DFT results

TiVWSi₆ [P2], neutral missing Ti atom, 36-atom cell / HSE06 hybrid DFT / DOS near EF (about ±0.4 eV) 0.245 states/eV per atom
γ'-MoC [P6₃/mmc], vanadium-on-Mo substitution (site 1 of 2), 1 in 16 / DFT (PBEsol) / DOS near EF (about ±0.4 eV) 0.460 states/eV per atom
HfCu₂Al [P6₃/mmc], neutral Cu self-interstitial, 32-atom cell / HSE06 hybrid DFT / DOS near EF (about ±0.4 eV) 0.259 states/eV per atom
CoAl4 [I4/mmm], Ga substituting for Al (12-fold site), 1 in 36 / r2SCAN meta-GGA / DOS near EF (about ±0.4 eV) 0.404 states/eV per atom